{"compound": "TaMn intermetallic", "space_group": "Pm-3m", "system": "(100) facet, no spin", "method": "GGA-PBEsol", "surface energy [J/m²]": 3.94}
{"compound": "AgCu2SbSe4", "space_group": "I-42m", "system": "(102) facet", "method": "r2SCAN+rVV10", "surface energy [J/m²]": 0.43}
{"compound": "disilver carbonate", "space_group": "P21/m", "system": "(10-1) facet", "method": "r2SCAN meta-GGA", "surface energy [J/m²]": 0.19}
{"compound": "hcp metallic silver", "system": "(10-10) facet", "lab value": "Ag (Fm-3m): mean surface energy = 1.14 J/m²", "method": "r2SCAN meta-GGA", "surface energy [J/m²]": 0.95}
{"compound": "Ca3SnTe4", "space_group": "P4/mmm", "system": "(111) surface", "method": "r2SCAN+rVV10", "surface energy [J/m²]": 0.49}
{"compound": "Mn3Fe9Co intermetallic", "space_group": "P1", "system": "(010) facet", "method": "r2SCAN meta-GGA", "surface energy [J/m²]": 2.56}
{"compound": "AuTi5N4 (gold titanium nitride)", "space_group": "P63/mmc", "system": "(10-13) facet", "method": "GGA-PBEsol", "surface energy [J/m²]": 2.17}
{"compound": "HfBe2", "space_group": "P6/mmm", "system": "(10-11) surface", "method": "r2SCAN meta-GGA", "surface energy [J/m²]": 2.10}